Simulation summary

1. amorphous Ni55W45 with one Ni atom replaced by Y, site-averaged: r²SCAN (remark: not checked against measurements; a learned potential made the glass; some hops differ from the host atom's; only 1 site gave a value; sites were chosen for an easy hop of the host's atom) binding energy of the solute–V_Ni pair at neighbouring sites (positive = bound) -0.21 eV